AgY2NaSe4 [#10] (-3% uniaxial strain along [010]) was studied in SevenNet-l3i5 (machine-learned potential), where its energy relative to the unstrained structure equals 5.098 meV/atom and its uniaxial stress (+ tensile, − compressive) equals -2.170 GPa.

Within PBEsol, ferroselite (iron diselenide) (+3% biaxial strain in the (010) plane) is found to have an energy relative to the unstrained structure of 27.29 meV/atom and a mean in-plane stress σ∥ (positive = tensile) of 8.694 GPa.

magnesium telluride [#166] (+2% uniaxial strain along [11-20]) was studied in r²SCAN+D3(BJ), where its energy relative to the unstrained structure equals 1.393 meV/atom and its uniaxial stress (+ tensile, − compressive) equals 0.674 GPa.

Within LDA, SrClBr [R-3m] (-1% biaxial strain in the (11-20) plane) is found to have an energy relative to the unstrained structure of 1.066 meV/atom and a mean in-plane stress σ∥ (positive = tensile) of -0.557 GPa.

Within MACE-MPA-0+D3(BJ) (machine-learned potential), 2H-tungsten disulphide (+1.5% biaxial strain in the (0001) plane, other dimensions held) is found to have an energy relative to the unstrained structure of 7.816 meV/atom and a mean in-plane stress σ∥ (positive = tensile) of 4.460 GPa.

Zn3Cd4S6Se [#160] (+1% biaxial strain in the (0001) plane, other dimensions held) was studied in PBEsol, where its energy relative to the unstrained structure equals 1.967 meV/atom and its mean in-plane stress σ∥ (positive = tensile) equals 1.361 GPa.

AlGa2InO6 [#148] (+1.5% biaxial strain in the (0001) plane, other dimensions held) was studied in PBEsol, where its energy relative to the unstrained structure equals 7.510 meV/atom and its mean in-plane stress σ∥ (positive = tensile) equals 7.352 GPa.

YGaCO [R-3m] (-3% uniaxial strain along [1-100]) was studied in CHGNet 0.3.0 (machine-learned potential), where its energy relative to the unstrained structure equals 5.526 meV/atom and its uniaxial stress (+ tensile, − compressive) equals -4.305 GPa.

Within PET-OMat-S (machine-learned potential), sinoite (disilicon dinitride oxide) (+2.25% shear strain between [001] and [100]) is found to have an energy relative to the unstrained structure of 1.107 meV/atom and a shear stress of 1.308 GPa.

wolframite-type zinc tungstate (+1% uniaxial strain along [010]) was studied in r2SCAN, where its energy relative to the unstrained structure equals 0.486 meV/atom and its uniaxial stress (+ tensile, − compressive) equals 1.403 GPa.

Within PBEsol, Fr6Se2IBr [P-6m2] (+2% biaxial strain in the (0001) plane, other dimensions held) is found to have an energy relative to the unstrained structure of 2.081 meV/atom and a mean in-plane stress σ∥ (positive = tensile) of 0.281 GPa.

Within MACE-MPA-0 (machine-learned potential), Pb3Sn2Se2Te3 [#160] (-0.8% uniaxial strain along [1-100]) is found to have an energy relative to the unstrained structure of 0.253 meV/atom and a uniaxial stress (+ tensile, − compressive) of -0.312 GPa.